Calculated properties

1. HN(CH₃)₂ adsorbate on the N/Ti-terminated TiN(100) facet: rev-vdW-DF2 nearest surface Ti distance from adsorbate N 2.35 angstrom, d(C–N) in the adsorbate 1.47 angstrom